Calculated properties

wurtzite aluminium nitride (space group P6₃mc), substitutional Sc impurity at the Al site complexed with a substitutional Ca impurity at the Al site, net charge -1 e | r²SCAN (remark: such values missed their lab check) | initial-state N 1s binding-energy shift from the perfect crystal (one atom 1.4 Å from the defect's centre): -1.38 eV | initial-state N 1s binding-energy shift from the perfect crystal (one atom 2.1 Å from the defect's centre): -0.54 eV | initial-state N 1s binding-energy shift from the perfect crystal (one atom 2.7 Å from the defect's centre): -1.44 eV | initial-state N 1s binding-energy shift from the perfect crystal (one atom 2.8 Å from the defect's centre): -1.43 eV | initial-state N 1s binding-energy shift from the perfect crystal (one atom 3.1 Å from the defect's centre): -0.73 eV | initial-state N 1s binding-energy shift from the perfect crystal (one atom 3.2 Å from the defect's centre): -0.72 eV
hexagonal gallium mononitride, Be in an interstitial position complexed with a substitutional B impurity at the Ga site, net charge +2 e | r²SCAN (remark: such values missed their lab check) | initial-state N 1s binding-energy shift from the perfect crystal (mean over 2 atoms 1.4 Å from the defect's centre): 1.62 eV | initial-state N 1s binding-energy shift from the perfect crystal (one atom 2.0 Å from the defect's centre): 0.30 eV | initial-state N 1s binding-energy shift from the perfect crystal (one atom 2.2 Å from the defect's centre): 1.13 eV | initial-state N 1s binding-energy shift from the perfect crystal (one atom 2.6 Å from the defect's centre): 1.38 eV | initial-state N 1s binding-energy shift from the perfect crystal (one atom 3.9 Å from the defect's centre): 0.65 eV